{"compound": "MgZnO2, Pmc2₁ phase, with 6.25% of O replaced by H (2.6 × 10^21 cm^-3)", "system": "ordered alloy, periodic array of neutral dopants, site beside 2 Mg and 2 Zn, at the undoped r2SCAN lattice, site symmetry m, no spin-orbit coupling", "method": "HSE06 on r2SCAN geometries", "remark": "this method missed its lab check; another form is close in energy, and other methods may prefer it", "rigid-band electron optical mass along [100] of the dopant-free host at the same carrier concentration [m₀]": 0.567, "electron optical effective mass along b from the rigid bands of the pristine host at equal carrier density [m₀]": 0.584, "conductivity effective mass along c (pristine host, rigid-band model, same electron density) [m₀]": 0.574}
{"compound": "MgZnO2 (Pmc2₁) with F replacing 1.56% of the O atoms, a dopant density of 6.6×10²⁰ cm⁻³", "system": "ordered alloy, periodic array of neutral dopants, site beside 2 Mg and 2 Zn, at the undoped r2SCAN lattice, site symmetry m, no spin-orbit coupling", "method": "TASK on r2SCAN geometries", "remark": "the same calculation in HSE06 missed its lab check; another form is close in energy, and other methods may prefer it", "rigid-band electron optical mass along [100] of the dopant-free host at the same carrier concentration [m₀]": 0.446, "electron optical effective mass along b from the rigid bands of the pristine host at equal carrier density [m₀]": 0.473, "conductivity effective mass along c (pristine host, rigid-band model, same electron density) [m₀]": 0.458}